gas-phase reaction TaI2 → TaI + I; r²SCAN-D4//PBE0-D3(BJ) (remark: a ground state's spin is unsure; spin-orbit coupling is treated only roughly); bond dissociation enthalpy at 298 K: 390.4 kJ/mol